DFT results

According to rev-vdW-DF2//r2SCAN+rVV10, the etch reaction 1/2 In2O3(s) + 3 H(Me2amd)(g) → In(Me2amd)3(g) + 1.5 H2O(g) (Me2amd = N,N'-dimethylacetamidinate) of bulk In2O3 crystal (Ia-3) (remark: only r2SCAN+rVV10 has a lab check's verdict) has an overall reaction energy per removed atom of 0.94 eV. At the optB88-vdW//rev-vdW-DF2 level, HCOOH* + O* → HCOO* + OH* on Ru(0001) (remark: the same calculation in rev-vdW-DF2 missed its lab check) shows an activation energy relative to the separately adsorbed reactants of 0.44 eV. According to r2SCAN with half a core hole, an O atom (neighbours Ga at 1.86 Å (which has 5 O), Ga at 1.91 Å (5 O), In at 2.15 Å (5 O)) in amorphous oxide with a metal composition of In:Ga:Zn = 2:1:2 (defect-free, quenched sample 1, 1 eV broadening, energy scale calibrated to ZnO's measured peak) (remark: not checked against measurements; a learned potential made the glass) has an O K-edge absorption cross section at the 1st of 3 peaks of 1.15 Mb, a σ_peak (O K-edge, 2nd of 3 peaks) of 0.98 Mb and an O K-edge XANES intensity at the top of peak 3 of 3 (as a cross section) of 0.92 Mb. At the r2SCAN+rVV10 level, a tetragonal P4mm PbTiO3(001) ferroelectric capacitor with Pt(001) electrodes under short-circuit boundary conditions (17 cation planes thick, ending in PbO, fcc Pt strained to fit the film, abrupt single-domain model, with Ca in place of all the outermost cations at its top interface) (remark: not checked against measurements) shows an energy difference between the two polarisation directions (upward minus downward) of 0.85 J m-2. According to RPBE on rescaled rev-vdW-DF2 geometries, Pt(111) with one top-layer Pt atom replaced by F (F relaxes off the site) (remark: the same calculation in rev-vdW-DF2 missed its lab check on pure metals) has a substitution energy ΔE_sub (F source: HF gas minus 0.5 H2, Pt sink: solid Pt) of 1.59 eV and a segregation energy E_seg with respect to the same type of site at a depth of 4.6 Å (negative if this site is favoured) of -1.66 eV. According to transition-state theory on HSE06-D3(BJ)//r2SCAN+rVV10, the reaction SiH3Cl(g) → SiH2Cl* + H* (dissociative adsorption) at two neighbouring top atoms (bare Si and bare Si) on H/Si(111) surface, H-covered everywhere but the reaction site (1.15 nm² cell) (remark: r2SCAN+rVV10 missed its lab check on barriers) has a log10 k_ads→TS (k in s⁻¹) at 800 °C of 11.6 and a log10 k_ads→TS (k in s⁻¹) at 1000 °C of 11.6. At the CCSD(T)//ωB97X-D3(BJ) level, the reaction ZnFI(g) + e⁻ → ZnI⁻(g) + F(g) (remark: not checked against measurements) shows a thermodynamic energy threshold E_thr at 0 K of 2.88 eV. According to PBEsol on r2SCAN geometries, one impact of a neutral 5 eV Cl atom on bare Cu(111) (incident along the normal, aimed at a point 0.1 Å from the highest Cu atom, on a line that passes 0.10 Å from Cu at the top and 1.36 Å from Cu 2.1 Å below the top, slab at 0 K) (remark: not checked against measurements; one trajectory, not a mean) has a lasting energy change (of the relaxed slab holding the Cl and whatever left it, at rest, over the untouched slab and the free projectile) of -3.68 eV. At the r2SCAN-D4//ωB97X-D3(BJ) level, the gas-phase dissociative electron attachment e⁻ + SnMe3(CH2Ph) → SnMe3⁻ + CH2Ph (remark: not checked against measurements) shows a thermodynamic energy threshold E_thr at 0 K of 0.71 eV. At the unimolecular rate theory on CCSD(T)//PBE0-D3(BJ) level, gaseous Ti(CH3)Cl3 (10 Pa in 100 Pa of N2) (remark: the same calculation in ωB97M-V missed its lab check on main-group rates) shows a decadic logarithm of the maximum total rate coefficient for single-step unimolecular decomposition in s⁻¹ at 100 °C of -13.6, a decadic logarithm of the maximum total rate coefficient for single-step unimolecular decomposition in s⁻¹ at 200 °C of -7.2, a decadic logarithm of the maximum total rate coefficient for single-step unimolecular decomposition in s⁻¹ at 300 °C of -3.2, a decadic logarithm of the maximum total rate coefficient for single-step unimolecular decomposition in s⁻¹ at 400 °C of -0.7 and a T(k_tot,upper = 0.01 s⁻¹) for one-step unimolecular decomposition of 345 °C. At the PBE0-D3(BJ)//ωB97X-D3(BJ) level, the reaction OsF4(g) + e⁻ → OsF3⁺(g) + F(g) + 2e⁻ (remark: not checked against measurements; a ground state's spin is unsure) shows a thermodynamic energy threshold E_thr at 0 K of 13.96 eV. At the r2SCAN level, aluminum (Al) (Fm-3m, No. 225) (in compression along [110], other stresses relaxed) shows a lowest phonon frequency at 10% compressive strain (small-supercell wavevectors, translational modes excluded, negative if imaginary) of 2.92 THz and a lowest phonon frequency at 12% compressive strain (small-supercell wavevectors, translational modes excluded, negative if imaginary) of 1.65 THz.